Computed values

Q: What does B3LYP-D4/C-PCM with 12 explicit outer waters give for [Zn(CH3S)(H2O)4]⁺(aq) (trigonal bipyramidal, singlet, ligand bound by 1 thiol S; ligand, in any protonation state: methanethiolate)?
A: The mean bond length from Zn to the ligand's thiol S is 2.313 Å, the average Zn–Ow bond distance is 2.137 angstrom, the number of hydrogen bonds donated to outer-sphere water molecules is 8 and the number of solute–outer water hydrogen bonds with the solute as acceptor is 5.